Calculated properties

V substituted at the Ta position in non-crystalline Ta36Si14N50, average over sites by PBEsol on r2SCAN geometries (remark: not checked against measurements; a learned potential made the glass; only 1 site gave a value; sites were chosen for an easy hop of the host's atom) → binding energy of the solute–V_Ta pair at neighbouring sites (positive = bound) -0.70 eV, energy barrier for hopping into an adjacent Ta vacancy 0.95 eV, difference in vacancy-mediated diffusion activation energy from Ta self-diffusion, taken as barrier difference less vacancy binding energy 0.66 eV
HCl adsorbed on a free monolayer of WSe2, coverage 0.66 per nm², intact by RPA+rSE@PBEsol//r2SCAN+rVV10 (remark: not checked against measurements) → Ead (negative values indicate attraction to the surface) -0.14 eV
bare Ir(111) surface, C atom (in CO; bonded to O, and to Ir of the surface; one of 2 alike) of the adsorbed product of the step W(CO)5* → W(CO)4* + CO* (earlier: W(CO)6 dissociates at its bond to CO), 0.98 nm⁻² coverage by r2SCAN on r2SCAN+rVV10 geometries (remark: the product may have lower forms) → C Bader charge (ground state) 1.01 e, atoms-in-molecules (AIM) charge on C with the core vacancy present and its charge counted 0.30 e, Bader electrons gained by the adsorbate upon core-hole creation (overestimates the charge transfer) 1.12
amorphous indium gallium zinc oxide with an atomic ratio of In:Ga:Zn = 2:1:1, In atom (bonded to 6 O at 2.15 to 2.23 Å), quenched structure 1, no defects by LAK on r2SCAN geometries (remark: such values missed their lab check, which had only other elements; a learned potential made the glass; the sign means little, as η is near 1) → nuclear quadrupole interaction constant C_Q(¹¹⁵In) -60 MHz
the gas-phase dissociation FeF2(CO)3⁺ → FeF2(CO)2 + CO⁺ by ωB97M-V//ωB97X-D3(BJ) (remark: not checked against measurements; a ground state's spin is unsure) → dissociation energy at 0 K 5.58 eV
the reaction Ru(EtCp)2* → Ru(cyclo[C(CHCH3)CHCHCHCH])(EtCp)* + H* on Ru(0001) precovered with 10.1 H per nm², 1.59 nm² cell by r2SCAN+rVV10//rev-vdW-DF2 (remark: the same calculation in rev-vdW-DF2 missed its lab check on clean surfaces' barriers; the search may have missed a lower arrangement of the layer; any barrier to entering the layer is left out) → transition-state energy relative to the gas-phase reactant -1.14 eV
cobalt disilicide (CoSi2) (Fm-3m), fluorite phase, relaxed tensile test along [100], constant confining pressure of 4 GPa, σ and ε referenced to the hydrostatically compressed crystal by RPBE → Cauchy stress at 1% tensile strain 1.21 GPa, Cauchy stress at 2.5% tensile strain 2.83 GPa, Cauchy stress at 5% tensile strain 5.28 GPa, Cauchy stress at 7.5% tensile strain 7.56 GPa, Cauchy stress at 10% tensile strain 9.71 GPa, Cauchy stress at 12.5% tensile strain 11.6 GPa
Si0.5Ge0.5(100)-(2×1), with one H on each dimer atom, band of the bend of SiH bonded to three Ge (2 modes per cell) at the reacting site before the step Si-H* + HfCl4 → Si-HfCl3* + HCl, 1.2 nm² cell by DFT (PBEsol) (remark: one random arrangement of the alloy) → intensity-weighted average harmonic wavenumber 573 1/cm